Calculated properties

CaZnSn (space group P63mc), at 1 GPa by PET-MAD-S 1.6 (machine-learned potential) -> lowest Γ-point phonon frequency excluding acoustic modes (imaginary reported as negative) 90.68 cm⁻¹
Sc2TiInO (space group P4/mmm) by SevenNet-0 (machine-learned potential) (remark: doubtful: it relaxed to a cell whose proportions differ from the given one's by over 8%) -> c44 26.27 GPa, polycrystalline Poisson's ratio ν (Hill average) 0.339, aggregate compressional wave velocity VP 5.239 km/s, polycrystalline transverse sound velocity 2.588 km/s, Debye temperature derived from elastic moduli 336.4 K